Formula, System, Theory, Remark, Charge state of lowest formation energy for E_F at the MoS2 monolayer VBM [e], Lowest-energy charge state when the Fermi level is at the conduction band edge of the MoS2 monolayer [e]
S vacancy near the interface of amorphous HfO2 on one-layer MoS2, "1.5 Å inside the 1L-MoS2 from interface 2, site with 3 bonds to Mo", r2SCAN+rVV10, one site in one model; shallow levels aren't counted; a broken-symmetry spin state, 0.00, -1
an S vacancy near the interface of amorphous SiO2 on monolayer MoS2, "1.5 Å into the monolayer MoS2 from interface 2, at a site bonded to 3 Mo", r2SCAN+rVV10, one site in one model; shallow levels aren't counted; a nearby site is lower; the defect moves or rebonds away from this site; a broken-symmetry spin state, 0.00, -1